Simulation summary

formula; case; functional; remark; log10 k (k in s⁻¹) at 25 °C, starting from the adsorbed state; log10 k (k in s⁻¹) at 250 °C, starting from the adsorbed state; log10 k (k in s⁻¹) at 600 °C, starting from the adsorbed state
α-quartz SiO2(0001) with 9.7 OH per nm², all in geminal Si(OH)2 pairs; "etch step (*O)SiF3 + HF(g) + iPrOH(g) → *OH + CH3(CH(CH3)(OH))(g) + SiF4(g) (HF breaking the last Si-O back bond, with iPrOH as the proton's relay; once the site has reacted with 1 HF), periodic surface cell, 1.44 nm² in area"; transition-state theory on rev-vdW-DF2//r2SCAN+rVV10; r2SCAN+rVV10 missed its lab check on barriers; -9.8; -1.0; 3.7